{"compound": "Mg2Zn3SSe4", "space_group": "Cm", "method": "HSE06", "mean distance from Mg to its 4 nearest neighbours [Å]": 2.538}